Computed values

Within r²SCAN+rVV10, Rb2CdZn2S4 (C2/m) is found to have an electron band mass of 0.27 m0.
Within r²SCAN+rVV10, Mg$_3$HgPo$_4$ (#215) is found to have an electron band mass of 0.07 m0.
Within r²SCAN+rVV10, TaCl$_4$ (#12) is found to have an electron band mass of 2.50 m0.
Cs$_2$LiVO$_4$ (#36) was studied in r²SCAN, where its electron band mass equals 8.60 m0.
MgVP2O7 (C2) was studied in r²SCAN+U, where its electron band mass equals 0.59 m0.
SrPb$_2$MgCl$_8$ (#10) was studied in r²SCAN+rVV10, where its electron band mass equals 0.81 m0.
Within r²SCAN+U, Na$_2$FeTeO$_6$ (#146) is found to have an electron band mass of 3.50 m0.
Within r²SCAN+U, AcMoO$_4$ (#88) is found to have an electron band mass of 5.00 m0.